Computed values

Task: estimate the MACE-MPA-0 (machine-learned potential) result for MgZnO₂ in R3̄m (-1.5% isotropic strain within the (0001) plane).
Answer: lowest ω_opt(Γ) (< 0 if imaginary) 155.5 cm^-1

Q: What does PBEsol give for CsGeBrI₂ in P4/mmm (keeping the CsGeClI₂ lattice)?
A: The lowest ω_opt(Γ) (< 0 if imaginary) is -70.66 cm^-1.

Task: estimate the PET-MAD-S 1.6 (machine-learned potential) result for HfNbTi₂Si₄ in Pmm2.
Answer: lowest ω_opt(Γ) (< 0 if imaginary) -51.91 cm^-1

Q: What does PW91 give for Au₄NF in P4̄3m (at 2.5 GPa)?
A: The lowest ω_opt(Γ) (< 0 if imaginary) is 27.15 cm^-1.

Q: What does PBEsol+D3(BJ) give for K₂S in Fm3̄m?
A: The lowest ω_opt(Γ) (< 0 if imaginary) is 139.6 cm^-1.

Task: estimate the r²SCAN result for pyrochlore La2Ti2O7 in Fd-3m (+2% biaxial strain in the (001) plane).
Answer: lowest ω_opt(Γ) (< 0 if imaginary) -176.8 cm^-1

Q: What does PET-OMat-S (machine-learned potential) give for Sn₃Ge₂ in P4/mbm?
A: The lowest ω_opt(Γ) (< 0 if imaginary) is 24.86 cm^-1.

Task: estimate the PBE result for ZrW₂N₃ in I4/mmm.
Answer: lowest ω_opt(Γ) (< 0 if imaginary) -101.9 cm^-1

Task: estimate the bond-order (force field) result for Cd₂SeTe in P3m1 (+3% isotropic strain within the (0001) plane).
Answer: lowest ω_opt(Γ) (< 0 if imaginary) 56.96 cm^-1

Task: estimate the MACE-MPA-0 (machine-learned potential) result for Re₃Fe₃Ni₂ in Amm2.
Answer: lowest ω_opt(Γ) (< 0 if imaginary) 88.09 cm^-1

Q: What does MACE-MPA-0 (machine-learned potential) give for antiperovskite Ca₃PbO in Pm3̄m?
A: The lowest ω_opt(Γ) (< 0 if imaginary) is 81.71 cm^-1.

Task: estimate the PBE result for CdZn₃S₄ in P3m1 (uniaxial strain ε = +1.6% along [0001]).
Answer: lowest ω_opt(Γ) (< 0 if imaginary) 43.69 cm^-1 and average high-frequency dielectric constant 6.008

Task: estimate the PBE result for Zn₂SeTe in R3m (biaxially strained by -3% in the (0001) plane, cell otherwise fixed).
Answer: lowest ω_opt(Γ) (< 0 if imaginary) 44.99 cm^-1

Q: What does SevenNet-0 (machine-learned potential) give for h-BN-type MgO (at 12 GPa)?
A: The lowest ω_opt(Γ) (< 0 if imaginary) is 282.6 cm^-1.

Q: What does PET-OMat-S (machine-learned potential) give for CuPd2AuSn2 in P-3m1?
A: The lowest ω_opt(Γ) (< 0 if imaginary) is 34.78 cm^-1.

Q: What does PET-OMAD-S (machine-learned potential) give for Ti₂MoN₃ in P3̄m1?
A: The lowest ω_opt(Γ) (< 0 if imaginary) is 130.9 cm^-1.